DFT results

Task: estimate the HSE06 on r2SCAN geometries result for a Ga atom (neighbours O at 1.81, 1.83 and 1.89 Å; H at 1.67 Å; nearest metal Zn at 3.01 Å; 1.67 Å from the defect) at an O vacancy holding two H (charge +2; as one H on metal and a hydroxyl; the missing O was bonded to 2 In and 1 Ga; nearest metals Ga at 1.9 Å, In at 2.0 Å, In at 2.3 Å, Ga at 3.3 Å and Zn at 3.6 Å) in amorphous phase of InGaZnO4 (3 K/ps quench) (remark: such values missed their lab check; a learned potential made the glass).
Answer: ⁷¹Ga quadrupole coupling C_Q (eQV_zz/h) -14.6 MHz and asymmetry η_Q of the quadrupole coupling tensor 0.71